Calculated properties

At the PBEsol+D3(BJ) level, Ga₄TeSe₂S in P3m1 (ordered P3m1 structure with 12% unlike-atom pairs) shows an energy per atom referenced to the P3m1-ordered phase with 25% unlike pairs of -0.033 meV per atom. At the MACE-MPA-0+D3(BJ) (machine-learned potential) level, GaInN₂ in P3m1 (ordered P3m1 structure with 12% unlike-atom pairs) shows an energy per atom referenced to the P3m1-ordered phase with 25% unlike pairs of 5.151 meV per atom.